PBEsol+DMFT predicts that HfMoTi2S8 (space group P3m1) has a largest lasting magnetic moment of any d shell in the paramagnetic regime of 0.207 μ_B, a largest instantaneous d-shell magnetic moment of 1.845 μ_B and a mass enhancement factor of 1.214.
PBEsol+DMFT predicts that NbIrZn (space group P-62m) has a largest lasting magnetic moment of any d shell in the paramagnetic regime of 0.140 μ_B, a largest instantaneous d-shell magnetic moment of 1.742 μ_B and a mass enhancement factor of 1.072.
PBEsol+DMFT predicts that NiTa2S6 (space group P42/mnm) has a largest lasting magnetic moment of any d shell in the paramagnetic regime of 0.194 μ_B, a largest instantaneous d-shell magnetic moment of 0.968 μ_B and a mass enhancement factor of 1.186.
PBEsol+DMFT gives VInSbF6 (space group P3) (+1% biaxial strain in the (0001) plane) a largest lasting magnetic moment of any d shell in the paramagnetic regime of 2.971 μ_B and a largest instantaneous d-shell magnetic moment of 3.005 μ_B.